Simulation summary

gaseous ZrCl4(CO), name: carbonyltetrachlorozirconium by G0W0@ωB97X-D3(BJ)//ωB97X-D3(BJ) (remark: not checked against measurements) -> vertical ionization energy from occupied level 13 (counted from the HOMO, degenerate levels as one) 37.1 eV, vertical ionization energy from occupied level 14 (counted from the HOMO, degenerate levels as one) 39.0 eV
H–Ge(100)(2×1) with one Ge–H bond per dimer atom, O atom (in Cl2MoO2; bonded to Mo, and to Ge of the surface) of reacted MoO2Cl2 (inserted into a surface Ge-Ge bond), adsorbed at an areal density of 0.78/nm² by PBEsol ΔSCF on r²SCAN+rVV10 geometries (remark: not checked against measurements; other products may be lower; less sure, as electrons probably drifted into a level that the hole pulls down) -> E$_{B}$(O 1s) − E$_{B}$(O 1s, O bonded to Mo in MoO$_{2}$Cl$_{2}$ gas) -2.62 eV
Pca2₁ HfO$_{2}$ with 6.25% Sn on the cation sites, (001) epitaxial film, 0% biaxial strain, alloy modeled by one Hf$_{30}$Sn$_{2}$O$_{64}$ SQS by r²SCAN+rVV10 -> density 10.365 g/cm³, effective polar phonon frequency 310 cm^-1
non-crystalline Ga-Zn oxide of metal composition Ga:Zn = 1:5, hydroxyl's O at interstitial H (charge +1) by r²SCAN (remark: such values missed their lab check; a learned potential made the glass; some sites include a lasting rearrangement of the glass) -> mean magnitude of the ¹⁷O quadrupolar coupling constant C_Q over 28 sites 5.43 MHz, minimum absolute nuclear quadrupole coupling constant C_Q of oxygen-17 among 28 sites 3.81 MHz, maximum magnitude of the ¹⁷O quadrupolar coupling constant C_Q over 28 sites 6.82 MHz, 1σ variation over 28 sites in the unsigned ¹⁷O NMR quadrupolar coupling C_Q 1.01 MHz, average absolute ¹⁷O quadrupole coupling constant C_Q for the 5 sites where O is bonded to 1 Ga and 2 Zn 5.36 MHz, magnitude of the ¹⁷O quadrupole coupling constant C_Q (e²qQ/h), mean of 19 sites bonded to 3 Zn 5.35 MHz